Compound & Space group & Case & Functional & Remark & Substitution energy E$_{sub}$ [eV] \\
\hline
Zr$_{3}$Zn$_{3}$N & Fd$\bar{3}$m & substitutional vanadium on the zirconium site, 1 in 12 & r2SCAN+SOC & - & 1.09 \\
cubic Laves phase YbIr$_{2}$ & - & Ca$_\text{Yb}$ center, 1 in 8 & MACE-MPA-0 (machine-learned potential) & - & 0.40 \\
ordered ZnSe$_{0.5}$Te$_{0.5}$ & Pmm2 & P$_\text{Se}$ center (site 2 of 2), 1 in 6 & DFT-HSE06 & doubtful: it includes the strain energy of another functional's geometry & 2.29 \\
AgBS$_{2}$ & R3c & K$_\text{Ag}$ center, 1 in 6 & DFT-PBEsol & - & -2.32 \\